DFT results

gaseous InH2(PMe3), name: dihydrido(trimethylphosphine)indium by ωB97M-V//ωB97X-D3(BJ) (remark: not checked against measurements) -> adiabatic electron affinity 0.94 eV
the gas-phase reaction MoCl4(NH2) → MoCl4 + NH2 by a collision-limit estimate on ωB97M-V//PBE0-D3(BJ) (remark: not checked against measurements) -> upper-limit estimate of log10(k∞ / s⁻¹) at T = 200 °C -4.1, upper-limit estimate of log10(k∞ / s⁻¹) at T = 300 °C -0.2, upper-limit estimate of log10(k∞ / s⁻¹) at T = 400 °C 2.4
h-BN in P63/mmc, As on B's site by r2SCAN+rVV10 with HSE06 band edges -> no-phonon line energy for electron trapping by the defect in charge state +1 4.65 eV, relaxation energy for electron capture in charge state +1 0.72 eV, mean energy of the phonons coupled to electron capture by a center of charge +1 94 meV, lower bound on the electron–phonon coupling strength (Huang–Rhys S) for electron capture at defect charge +1 7.7, classical barrier height Eb for radiationless electron capture at defect charge +1 5.34 eV, free-to-bound emission linewidth at 300 K (electron capture in charge state +1) 0.63 eV
reaction Mo((CH3)3CN)2(N(CH3)2)* → Mo((CH3)3CN)(N(CH3)2)* + (CH3)3CN* on Si-terminated tetragonal MoSi2(112) by harmonic transition-state theory on r2SCAN+rVV10//rev-vdW-DF2 (remark: the same calculation in rev-vdW-DF2 missed its lab check on barriers; a lower path, on which other bonds change too, may exist) -> log10 of the rate constant of the forward reaction in s⁻¹ at 200 °C 0.8, log10 of the rate constant of the forward reaction in s⁻¹ at 300 °C 3.1, log10 of the rate constant of the forward reaction in s⁻¹ at 400 °C 4.6, 300 °C reverse rate constant per site at unit coverages, log10(k/s⁻¹) -7.2
intact Ga–O bond near the amorphous Al2O3/amorphous InGa3Zn2O8 interface, 0.9 Å into the amorphous InGa3Zn2O8 from interface 2, total charge 0, reaction: Ga-O + H2O → Ga-OH + H-O by r²SCAN (remark: one path at one site in one model; not checked against measurements) -> apparent activation energy relative to the separated neutral site and gas-phase H2O 0.89 eV, energy of the final state with respect to the neutral site plus free H2O 0.08 eV
gas-phase reaction SiH3(NsBu2) + HF → SiH3F + HNsBu2 by transition-state theory on ωB97M(2)//PBE0-D3(BJ) (remark: not checked against measurements; the barrier from the reactants' complex may be much higher) -> log10 of the effective first-order rate constant in s⁻¹ for 100 Pa of coreactant at 200 °C 0.6, log10 of the effective first-order rate constant in s⁻¹ for 100 Pa of coreactant at 300 °C 0.8, log10 of the effective first-order rate constant in s⁻¹ for 100 Pa of coreactant at 400 °C 0.9
Ge substitutional at the Se site of freestanding single-layer 1T-PtSe2 by r2SCAN+rVV10 -> lowest-energy charge state for a mid-gap Fermi level 0.00 e
a-Al2O3 (7.2 OH/nm²), reaction [C6H5S]* + Mo(CO)6 → [C6H5S]Mo(CO)5* + CO at a full inhibitor layer of benzenethiol (bound by PhSH + OH* → C6H5S* + H2O; 2.7 per nm²), supercell area 1.11 nm², p_gas = 10 Pa by transition-state theory on ωB97M-V//r2SCAN+rVV10 (remark: not checked against measurements; from a constrained structure, not a true saddle; one patch of a glass that a learned potential made; the slab has a lower form; with estimated vibrations) -> log10 of the site-normalized net reaction rate in s⁻¹ at 150 °C, with competing channels neglected -8.1, log10 of the site-normalized net reaction rate in s⁻¹ at 250 °C, with competing channels neglected -6.6, log10 of the site-normalized net reaction rate in s⁻¹ at 350 °C, with competing channels neglected -5.6
wurtzite GaN in #186, pair made of a missing nitrogen atom and arsenic substituting for nitrogen, charge +1, atom: N with 4 Ga at 1.90 to 2.00 Å, 3.2 Å from the defect by HSE06 ΔSCF on r2SCAN geometries (remark: such values missed their lab check) -> N 1s binding energy shift with respect to the pristine bulk 0.63 eV
low-density a-InGaZnO4 model with ρ = 5.24 g·cm⁻³, In atom (neighbours O at 2.08, 2.09, 2.12 and 2.23 Å; H at 1.84 Å; nearest metal Zn at 2.92 Å; 1.84 Å from the defect) at interstitial H (charge -1; as H on metal; nearest metals In at 1.8 Å, In at 1.9 Å, Zn at 2.8 Å, Zn at 3.0 Å and Zn at 3.3 Å) by r²SCAN (remark: such values missed their lab check, which had only other elements; a learned potential made the glass; usually not the lowest form at this charge; includes a lasting rearrangement of the glass) -> C_Q(¹¹⁵In) 215 MHz, quadrupolar asymmetry parameter ηQ 0.85
wurtzite GaN co-doped with Sr (4.17% of cation sites) and Si (4.17% of cation sites), 0 GPa, Ga44Sr2Si2N48 quasirandom supercell, single configuration by r2SCAN+rVV10 (remark: not checked against measurements) -> a lattice parameter 3.196 Å, c 5.205 Å
Ta2Si in #140, jump of one host Si atom into a neighboring Si vacancy, d = 2.53 Å, Δ(x, y, z) = (0, 0, 0.5) in fractional coordinates by PBEsol + a wind-force scattering model (remark: the same calculation in r2SCAN missed its lab check; the calculated sign isn't robust; its sign is often wrong in transition metals) -> K (= Z*w·ρ, j ∥ jump direction, negative along the electron flow) -6 micro-ohm cm